compound	case	theory	remark	result
reduced-density amorphous InGaZnO4 (ρ = 5.24 g cm⁻³)	Ga atom (neighbours O at 1.81, 1.82, 1.87 and 1.92 Å; nearest metal Zn at 2.88 Å; 4.72 Å from the defect) at an O vacancy (charge +1; the missing O was bonded to 1 In, 1 Ga and 1 Zn; nearest metals In at 2.3 Å, Zn at 2.6 Å, Zn at 2.8 Å, Ga at 2.9 Å and In at 3.1 Å)	HSE06 on r2SCAN geometries	a learned potential made the glass; it may ionize in a larger cell; this form is never the stable one in HSE06	net s spin on the atom (in its PAW sphere) 0.004 electrons; net p spin on the atom (in its PAW sphere) 0.004 electrons; net d spin on the atom (in its PAW sphere) 0.001 electrons
amorphous indium gallium zinc oxide with an atomic ratio of In:Ga:Zn = 1:1:2	In atom (neighbours O at 2.06, 2.07, 2.07 and 2.07 Å; nearest metal Zn at 3.12 Å; 2.58 Å from the defect) at an O vacancy (charge +1; the missing O was bonded to 2 In and 1 Ga; nearest metals In at 2.1 Å, Ga at 2.5 Å, In at 2.6 Å, Zn at 3.1 Å and In at 4.0 Å)	r2SCAN meta-GGA	a learned potential made the glass; this form is never the stable one in HSE06	net s spin on the atom (in its PAW sphere) 0.005 electrons; net p spin on the atom (in its PAW sphere) 0.006 electrons; net d spin on the atom (in its PAW sphere) 0.007 electrons
amorphous indium gallium zinc oxide with an atomic ratio of In:Ga:Zn = 1:2:1	In atom (neighbours O at 2.05, 2.13, 2.16, 2.26 and 2.37 Å; nearest metal Ga at 2.79 Å; 2.13 Å from the defect) at an O vacancy (charge +1; the missing O was bonded to 1 In, 1 Ga and 1 Zn; nearest metals Ga at 1.9 Å, In at 2.1 Å, Zn at 2.1 Å, Zn at 3.4 Å and Ga at 3.5 Å)	r2SCAN meta-GGA	a learned potential made the glass; this form is never the stable one in HSE06	net s spin on the atom (in its PAW sphere) 0.040 electrons; net p spin on the atom (in its PAW sphere) 0.037 electrons; net d spin on the atom (in its PAW sphere) 0.008 electrons
amorphous indium gallium zinc oxide with an atomic ratio of In:Ga:Zn = 10:1:1	In atom (neighbours O at 2.09, 2.15, 2.18, 2.25 and 2.57 Å; nearest metal In at 3.20 Å; 2.31 Å from the defect) at an O vacancy (charge +1; the missing O was bonded to 4 In; nearest metals In at 2.2 Å, In at 2.3 Å, In at 2.4 Å and In at 2.7 Å)	HSE06 on r2SCAN geometries	a learned potential made the glass; it may ionize in a larger cell; this form is never the stable one in HSE06	net s spin on the atom (in its PAW sphere) 0.022 electrons; net p spin on the atom (in its PAW sphere) 0.009 electrons; net d spin on the atom (in its PAW sphere) 0.002 electrons
gallium zinc oxide (amorphous, 2 Ga per 1 Zn)	Ga atom (neighbours O at 1.86, 1.89 and 1.93 Å; nearest metal Zn at 2.80 Å; 1.69 Å from the defect) with the most spin in its sphere at an O vacancy (charge +1; the missing O was bonded to 3 Ga; nearest metals Ga at 1.7 Å, Ga at 2.4 Å, Zn at 3.3 Å, Zn at 3.4 Å and Ga at 3.5 Å)	r2SCAN meta-GGA	a learned potential made the glass; this form is never the stable one in HSE06	net s spin on the atom (in its PAW sphere) 0.163 electrons; net p spin on the atom (in its PAW sphere) 0.118 electrons; net d spin on the atom (in its PAW sphere) 0.003 electrons
amorphous indium gallium zinc oxide with an atomic ratio of In:Ga:Zn = 2:1:2	In atom (neighbours O at 2.10, 2.12, 2.17, 2.19 and 2.25 Å; nearest metal In at 3.24 Å; 2.22 Å from the defect) at an O vacancy (charge +1; the missing O was bonded to 2 In, 1 Ga and 1 Zn; nearest metals Zn at 1.9 Å, In at 2.2 Å, Ga at 2.4 Å, In at 2.6 Å and Zn at 3.1 Å)	r2SCAN meta-GGA	a learned potential made the glass; it may ionize in a larger cell; this form is never the stable one in HSE06	net s spin on the atom (in its PAW sphere) 0.018 electrons; net p spin on the atom (in its PAW sphere) 0.007 electrons; net d spin on the atom (in its PAW sphere) 0.004 electrons
amorphous Ga-Zn oxide (Ga:Zn = 5:1)	Ga atom (neighbours O at 1.83, 1.84, 1.86 and 1.87 Å; H at 2.14 Å; nearest metal Ga at 3.20 Å; 2.14 Å from the defect) at interstitial H (charge 0; as H on metal; nearest metals Ga at 2.0 Å, Ga at 2.1 Å, Ga at 2.3 Å, Ga at 2.5 Å and Ga at 3.0 Å)	r2SCAN meta-GGA	a learned potential made the glass; this form is never the stable one in HSE06	net s spin on the atom (in its PAW sphere) -0.005 electrons; net p spin on the atom (in its PAW sphere) -0.007 electrons; net d spin on the atom (in its PAW sphere) 0.003 electrons
amorphous In-Zn oxide (In:Zn = 1:2)	In atom (neighbours O at 2.07, 2.08, 2.13 and 2.23 Å; nearest metal In at 2.86 Å; 4.76 Å from the defect) at an O vacancy (charge +1; the missing O was bonded to 2 In and 2 Zn; nearest metals Zn at 2.1 Å, Zn at 2.2 Å, In at 2.3 Å, In at 2.6 Å and Zn at 3.3 Å)	HSE06 on r2SCAN geometries	a learned potential made the glass; it may ionize in a larger cell; this form is never the stable one in HSE06	net s spin on the atom (in its PAW sphere) 0.065 electrons; net p spin on the atom (in its PAW sphere) 0.046 electrons; net d spin on the atom (in its PAW sphere) 0.014 electrons
amorphous indium gallium zinc oxide with an atomic ratio of In:Ga:Zn = 3:2:1	O atom (neighbours Ga at 1.87 Å (which has 5 O), Ga at 2.00 Å (5 O), In at 2.25 Å (6 O); 2.87 Å from the defect) at an O vacancy holding one H (charge 0; as H on metal; the missing O was bonded to 1 In, 1 Ga and 1 Zn; nearest metals Ga at 1.9 Å, In at 2.0 Å, Zn at 2.3 Å, In at 2.8 Å and Ga at 3.0 Å)	r2SCAN meta-GGA	a learned potential made the glass; it may ionize in a larger cell; this form is never the stable one in HSE06	net s spin on the atom (in its PAW sphere) 0.005 electrons; net p spin on the atom (in its PAW sphere) 0.033 electrons
gallium zinc oxide (amorphous, 1 Ga per 5 Zn)	Zn atom (neighbours O at 1.93, 1.98 and 2.00 Å; H at 1.68 Å; nearest metal Ga at 2.95 Å; 1.68 Å from the defect) at an O vacancy holding one H (charge 0; as H on metal; the missing O was bonded to 1 Ga and 3 Zn; nearest metals Ga at 1.6 Å, Zn at 2.0 Å, Zn at 2.1 Å, Zn at 2.8 Å and Ga at 3.2 Å)	LAK on r2SCAN geometries	a learned potential made the glass; this form is never the stable one in HSE06	net s spin on the atom (in its PAW sphere) 0.018 electrons; net p spin on the atom (in its PAW sphere) 0.026 electrons; net d spin on the atom (in its PAW sphere) 0.011 electrons
amorphous In-Ga-Zn oxide (In:Ga:Zn = 2:3:1)	Zn atom (neighbours O at 1.93, 1.95, 1.95 and 2.29 Å; H at 1.75 Å; nearest metal Ga at 2.88 Å; 1.75 Å from the defect) at interstitial H (charge 0; as H on metal; nearest metals Zn at 1.8 Å, Ga at 2.2 Å, In at 2.5 Å, Ga at 3.2 Å and Ga at 3.4 Å)	LAK on r2SCAN geometries	a learned potential made the glass; the structure isn't a minimum in HSE06; this form is never the stable one in HSE06	net s spin on the atom (in its PAW sphere) -0.009 electrons; net p spin on the atom (in its PAW sphere) -0.001 electrons; net d spin on the atom (in its PAW sphere) 0.050 electrons
amorphous indium gallium zinc oxide with an atomic ratio of In:Ga:Zn = 2:1:1	O atom (neighbours Ga at 1.85 Å (which has 4 O), Ga at 1.89 Å (4 O), In at 2.40 Å (6 O); 2.05 Å from the defect) at an O vacancy (charge +1; the missing O was bonded to 1 In, 1 Ga and 1 Zn; nearest metals Zn at 1.7 Å, Ga at 2.0 Å, In at 2.2 Å, Ga at 2.8 Å and Zn at 3.5 Å)	r2SCAN meta-GGA	a learned potential made the glass; it may ionize in a larger cell; this form is never the stable one in HSE06	net s spin on the atom (in its PAW sphere) 0.005 electrons; net p spin on the atom (in its PAW sphere) 0.042 electrons
amorphous In-Ga-Zn oxide (In:Ga:Zn = 3:1:2)	O atom (neighbours Ga at 1.82 Å (which has 4 O), Ga at 1.90 Å (5 O), In at 2.40 Å (6 O), In at 2.45 Å (4 O); 2.19 Å from the defect) at an O vacancy (charge +1; the missing O was bonded to 2 In, 1 Ga and 1 Zn; nearest metals In at 1.7 Å, In at 1.9 Å, Ga at 2.2 Å, Zn at 3.0 Å and Ga at 3.4 Å)	LAK on r2SCAN geometries	a learned potential made the glass; it may ionize in a larger cell; this form is never the stable one in HSE06	net s spin on the atom (in its PAW sphere) 0.008 electrons; net p spin on the atom (in its PAW sphere) 0.072 electrons
indium zinc oxide (amorphous, 1 In per 3 Zn)	Zn atom (neighbours O at 1.91, 1.95 and 1.96 Å; nearest metal Zn at 2.84 Å; 2.03 Å from the defect) at an O vacancy (charge +1; the missing O was bonded to 1 In and 3 Zn; nearest metals Zn at 1.9 Å, Zn at 2.0 Å, Zn at 2.1 Å, In at 2.2 Å and Zn at 3.1 Å)	LAK on r2SCAN geometries	a learned potential made the glass; it may ionize in a larger cell; this form is never the stable one in HSE06	net s spin on the atom (in its PAW sphere) 0.012 electrons; net p spin on the atom (in its PAW sphere) 0.024 electrons; net d spin on the atom (in its PAW sphere) 0.013 electrons
amorphous In-Ga oxide (In:Ga = 1:2)	O atom (neighbours Ga at 1.85 Å (which has 3 O), Ga at 1.87 Å (4 O), Ga at 2.06 Å (6 O); 2.7 Å from the defect) at an O vacancy (charge +1; the missing O was bonded to 1 In and 2 Ga; nearest metals Ga at 1.5 Å, Ga at 1.9 Å, In at 2.4 Å, Ga at 3.5 Å and Ga at 3.5 Å)	r2SCAN meta-GGA	a learned potential made the glass; this form is never the stable one in HSE06	net s spin on the atom (in its PAW sphere) 0.003 electrons; net p spin on the atom (in its PAW sphere) 0.066 electrons
indium gallium oxide (amorphous, 2 In per 1 Ga)	In atom (neighbours O at 2.04, 2.07, 2.16, 2.19 and 2.28 Å; nearest metal In at 3.07 Å; 2.52 Å from the defect) at an O vacancy (charge +1; the missing O was bonded to 2 In and 2 Ga; nearest metals Ga at 1.8 Å, In at 2.5 Å, Ga at 2.6 Å, In at 2.8 Å and Ga at 3.4 Å)	HSE06 on r2SCAN geometries	a learned potential made the glass; it may ionize in a larger cell; this form is never the stable one in HSE06	net s spin on the atom (in its PAW sphere) 0.009 electrons; net p spin on the atom (in its PAW sphere) 0.008 electrons; net d spin on the atom (in its PAW sphere) 0.006 electrons
Ga2O3 in the amorphous state	Ga atom (neighbours O at 1.86, 1.91, 1.91 and 1.92 Å; nearest metal Ga at 2.82 Å; 1.78 Å from the defect) at an O vacancy holding one H (charge 0; as H on metal; the missing O was bonded to 3 Ga; nearest metals Ga at 1.4 Å, Ga at 1.8 Å, Ga at 2.6 Å, Ga at 3.4 Å and Ga at 3.5 Å)	HSE06 on r2SCAN geometries	a learned potential made the glass; this form is never the stable one in HSE06	net s spin on the atom (in its PAW sphere) 0.019 electrons; net p spin on the atom (in its PAW sphere) 0.036 electrons; net d spin on the atom (in its PAW sphere) 0.021 electrons
amorphous indium gallium zinc oxide with an atomic ratio of In:Ga:Zn = 1:3:6	Zn atom (neighbours O at 1.91, 1.93 and 1.98 Å; nearest metal Zn at 2.87 Å; 3.93 Å from the defect) at an O vacancy holding one H (charge 0; as H on metal; the missing O was bonded to 1 Ga and 3 Zn; nearest metals Zn at 1.8 Å, Ga at 1.9 Å, Zn at 2.2 Å, Zn at 2.7 Å and Zn at 3.5 Å)	HSE06 on r2SCAN geometries	a learned potential made the glass; it may ionize in a larger cell; this form is never the stable one in HSE06	net s spin on the atom (in its PAW sphere) 0.017 electrons; net p spin on the atom (in its PAW sphere) 0.017 electrons; net d spin on the atom (in its PAW sphere) 0.009 electrons
amorphous indium gallium zinc oxide with an atomic ratio of In:Ga:Zn = 4:2:3	In atom (neighbours O at 2.06, 2.10, 2.11, 2.17 and 2.22 Å; nearest metal In at 3.24 Å; 4.01 Å from the defect) at an O vacancy (charge +1; the missing O was bonded to 2 In and 1 Ga; nearest metals Ga at 1.7 Å, In at 2.0 Å, In at 2.1 Å, In at 3.1 Å and Ga at 3.2 Å)	LAK on r2SCAN geometries	a learned potential made the glass; this form is never the stable one in HSE06	net s spin on the atom (in its PAW sphere) 0.005 electrons; net p spin on the atom (in its PAW sphere) 0.004 electrons; net d spin on the atom (in its PAW sphere) 0.001 electrons
gallium zinc oxide (amorphous, 1 Ga per 1 Zn)	H atom (neighbours Zn at 1.68 Å (which has 3 O), Ga at 2.08 Å (4 O); nearest O at 2.41 and 2.53 Å; H at 1.52 Å) with the most spin in its sphere at an O vacancy holding two H (charge +1; as two H on metals; the missing O was bonded to 2 Ga and 1 Zn; nearest metals Ga at 2.0 Å, Zn at 2.0 Å, Ga at 2.4 Å, Zn at 3.1 Å and Ga at 3.2 Å)	r2SCAN meta-GGA	a learned potential made the glass; the structure isn't a minimum in HSE06; this form is never the stable one in HSE06	net s spin on the atom (in its PAW sphere) 0.152 electrons
amorphous In-Ga oxide (In:Ga = 1:5)	H atom (neighbours Ga at 2.07 Å (which has 5 O), Ga at 2.07 Å (4 O); nearest O at 2.23 and 2.26 Å) with the most spin in its sphere at interstitial H (charge 0; as H on metal; nearest metals Ga at 2.1 Å, Ga at 2.1 Å, Ga at 2.6 Å, Ga at 3.0 Å and Ga at 3.1 Å)	r2SCAN meta-GGA	a learned potential made the glass; this form is never the stable one in HSE06	net s spin on the atom (in its PAW sphere) 0.312 electrons
amorphous indium gallium zinc oxide with an atomic ratio of In:Ga:Zn = 1:3:2	H atom (neighbours Ga at 1.64 Å (which has 4 O), Zn at 2.02 Å (3 O); nearest O at 2.68 and 2.77 Å) at an O vacancy holding one H (charge 0; as H on metal; the missing O was bonded to 2 Ga and 1 Zn; nearest metals Ga at 1.7 Å, Zn at 2.0 Å, Ga at 2.8 Å, Ga at 3.3 Å and Ga at 3.3 Å)	r2SCAN meta-GGA	a learned potential made the glass; it may ionize in a larger cell; this form is never the stable one in HSE06	net s spin on the atom (in its PAW sphere) 0.002 electrons
amorphous indium gallium zinc oxide with an atomic ratio of In:Ga:Zn = 5:1:6	Zn atom (neighbours O at 1.96, 1.97, 1.98 and 2.11 Å; H at 1.74 Å; nearest metal Zn at 2.90 Å; 1.74 Å from the defect) at interstitial H (charge 0; as H on metal; nearest metals Zn at 1.7 Å, In at 2.5 Å, Zn at 3.1 Å, In at 3.1 Å and In at 3.3 Å)	r2SCAN meta-GGA	a learned potential made the glass; the structure isn't a minimum in HSE06; this form is never the stable one in HSE06	net s spin on the atom (in its PAW sphere) -0.018 electrons; net p spin on the atom (in its PAW sphere) -0.006 electrons; net d spin on the atom (in its PAW sphere) 0.084 electrons
amorphous In-Zn oxide (In:Zn = 1:5)	O atom (neighbours Zn at 1.90 Å (which has 4 O), Zn at 1.93 Å (4 O), Zn at 2.05 Å (4 O), In at 2.30 Å (5 O); 2.5 Å from the defect) at interstitial H (charge 0; as H on metal; nearest metals Zn at 1.8 Å, In at 2.0 Å, Zn at 2.8 Å, Zn at 2.9 Å and Zn at 3.0 Å)	LAK on r2SCAN geometries	a learned potential made the glass; the structure isn't a minimum in HSE06; this form is never the stable one in HSE06	net s spin on the atom (in its PAW sphere) 0.004 electrons; net p spin on the atom (in its PAW sphere) 0.069 electrons